When In2AlSb3 in I-4m2 is calculated with LDA, the second-order elastic constant C33 is 71.43 GPa, the second-order elastic constant C44 is 32.13 GPa, the polycrystalline Poisson's ratio ν (Hill average) is 0.286, the HV (empirical estimate) is 3.770 GPa, the polycrystalline longitudinal elastic wave velocity vl is 3.942 km s⁻¹ and the transverse acoustic velocity vT in polycrystalline form is 2.159 km s⁻¹.

When RbLiS in P63/mmc (on the lattice of KLiS) is calculated with PBE, the second-order elastic constant C33 is 54.30 GPa, the second-order elastic constant C44 is 25.06 GPa, the polycrystalline Poisson's ratio ν (Hill average) is 0.251, the polycrystalline longitudinal elastic wave velocity vl is 4.788 km s⁻¹, the transverse acoustic velocity vT in polycrystalline form is 2.759 km s⁻¹ and the Debye temperature (elastic) is 319.6 K.

We ran PBEsol on Zr2CTl in P63/mmc (on the lattice of Zr2CSn) and found that its second-order elastic constant C33 is 263.1 GPa, its second-order elastic constant C44 is 79.12 GPa, its polycrystalline Poisson's ratio ν (Hill average) is 0.248, its polycrystalline longitudinal elastic wave velocity vl is 5.318 km s⁻¹, its transverse acoustic velocity vT in polycrystalline form is 3.079 km s⁻¹ and its Debye temperature (elastic) is 391.2 K.

When InGa2N3 in P63mc is calculated with r2SCAN, the second-order elastic constant C33 is 350.5 GPa, the second-order elastic constant C44 is 69.86 GPa, the polycrystalline Poisson's ratio ν (Hill average) is 0.286, the HV (empirical estimate) is 12.82 GPa, the polycrystalline longitudinal elastic wave velocity vl is 6.638 km s⁻¹ and the transverse acoustic velocity vT in polycrystalline form is 3.631 km s⁻¹.

When Ga2AlSb3 in I-4m2 is calculated with LDA, the second-order elastic constant C33 is 85.69 GPa, the second-order elastic constant C44 is 40.89 GPa, the polycrystalline Poisson's ratio ν (Hill average) is 0.257, the HV (empirical estimate) is 4.867 GPa, the polycrystalline longitudinal elastic wave velocity vl is 4.361 km s⁻¹ and the transverse acoustic velocity vT in polycrystalline form is 2.493 km s⁻¹.

When LiSr3TaO6 in R-3c is calculated with PBE, the second-order elastic constant C33 is 174.9 GPa, the second-order elastic constant C44 is 41.81 GPa, the polycrystalline Poisson's ratio ν (Hill average) is 0.278, the polycrystalline longitudinal elastic wave velocity vl is 5.196 km s⁻¹, the transverse acoustic velocity vT in polycrystalline form is 2.881 km s⁻¹ and the Debye temperature (elastic) is 392.2 K.

When BN in P-6m2 is calculated with GFN1-xTB (tight binding), the second-order elastic constant C33 is 9.90 GPa and the second-order elastic constant C44 is 0.40 GPa.

We ran PBEsol on ordered Ge2.5Si0.5N4 in I-4 and found that its second-order elastic constant C33 is 287.4 GPa, its second-order elastic constant C44 is 156.9 GPa, its polycrystalline Poisson's ratio ν (Hill average) is 0.277, its HV (empirical estimate) is 16.07 GPa, its polycrystalline longitudinal elastic wave velocity vl is 7.976 km s⁻¹ and its transverse acoustic velocity vT in polycrystalline form is 4.429 km s⁻¹.

When MgSnO3 (magnesium metastannate) in R32 (fixed CdSnO3 cell) is calculated with PBEsol, the second-order elastic constant C33 is 182.8 GPa, the second-order elastic constant C44 is 48.42 GPa, the polycrystalline Poisson's ratio ν (Hill average) is 0.229, the polycrystalline longitudinal elastic wave velocity vl is 5.563 km s⁻¹, the transverse acoustic velocity vT in polycrystalline form is 3.299 km s⁻¹ and the Debye temperature (elastic) is 464.1 K.

When NaLiBr2 in P4/mmm is calculated with PBEsol, the second-order elastic constant C33 is 50.38 GPa, the second-order elastic constant C44 is 12.40 GPa, the polycrystalline Poisson's ratio ν (Hill average) is 0.254, the polycrystalline longitudinal elastic wave velocity vl is 3.620 km s⁻¹, the transverse acoustic velocity vT in polycrystalline form is 2.077 km s⁻¹ and the Debye temperature (elastic) is 240.8 K.

When ordered In0.5Ga0.5Se in P-6m2 is calculated with PBE+D3(BJ), the second-order elastic constant C33 is 36.71 GPa and the second-order elastic constant C44 is 10.96 GPa.

We ran PBE on ordered Ti0.5Hf0.5C in P4/mmm and found that its second-order elastic constant C33 is 509.4 GPa, its second-order elastic constant C44 is 165.6 GPa, its isotropically averaged Drude plasma energy is 3.481 eV, its unscreened plasma energy in the basal plane is 3.454 eV, its free-carrier plasma energy in the c direction is 3.535 eV and its directionally averaged resistivity–mean free path product is 25.47 10⁻¹⁶ Ω m².